{"formula": "triclinic lithium titanium oxide Li₂Ti₁₂O₂₅", "sg": "P1, #1", "xc": "HSE06", "formation energy from the elements [eV/atom]": -3.12}